Computed values

When YZr4N6 [Cmcm] is calculated with PBEsol, the bulk modulus is 219 GPa.
We ran r²SCAN on a (12-32)-oriented ScAsO3 surface [R3m] and found that its surface energy is 0.87 J/m2.